Simulation summary

According to r2SCAN, CsCoH8 (I-4m2) has a mass per unit volume of 2.58 g/cm³, a decomposition energy ΔEd (compound minus competing phases) of 42 meV atom⁻¹ and a cohesion energy of 2.46 eV per atom.

At the PBE level, the Y-Zn compound YZn₂ (Imma, #74) shows a mass per unit volume of 6.04 g/cm³, a cohesion energy of 2.55 eV per atom and a total DOS at the Fermi energy of 0.63 per eV per atom.